monoclinic Cu₂HgZrS₂Te₂ in C2, #5, uniaxial [001] strain of -2.25% by HSE -> theoretical band gap 1.0 eV
CaInCl3 in R3m by HSE -> theoretical band gap 4.7 eV
monoclinic In₅AlP₄Sb₂ in Cm, #8 by optPBE-vdW -> theoretical band gap 0.0 eV
rhombohedral AgCu in R-3m, #166 by GGA-PBEsol -> theoretical band gap 0.0 eV
hexagonal SrGa₂As₂ in P6₃/mmc, #194 by GW (G0W0@HSE06) -> theoretical band gap 0.6 eV
tetragonal SrWO₄ in I4₁/amd, #141 by GW (G0W0@r²SCAN) -> theoretical band gap 7.3 eV
rhombohedral SnReF₆ in R-3, #148 by vdW-DF -> theoretical band gap 1.4 eV
C18H18Cl2N2O2 in P-1, -3% biaxial strain in the (010) plane by B3PW91 -> theoretical band gap 4.2 eV
CoRu2Ni3Si6 in P4mm by HSE -> theoretical band gap 0.0 eV
α-Ga₂O₃ in R-3c, #167 by HSE -> theoretical band gap 4.5 eV; vs experimental value: band gap = 5.1 eV (α, corundum)
tetragonal Nb₅MnAu₄ in P4/mmm, #123 by HSE -> theoretical band gap 0.0 eV
rhombohedral CdZn₆Se₇ in R3m, #160, (0001) biaxial strain, ε = +1.5% by r²SCAN -> theoretical band gap 1.4 eV